compound & system & functional & remark & substitution energy (Ag taken from solid Ag, Si returned to solid Si) [eV] & segregation energy (from the like site 5.4 Å deep, negative if this site is favored) [eV] \\
\hline
Si-terminated C49-TiSi$_2$(021) surface with one Si atom of its top plane replaced by Ag & a < c < b setting & BEEF-vdW on rescaled rev-vdW-DF2 geometries & the same calculation in rev-vdW-DF2 missed its lab check on pure metals; the real surface would probably be partly covered by its own adatoms & 0.34 & -1.53 \\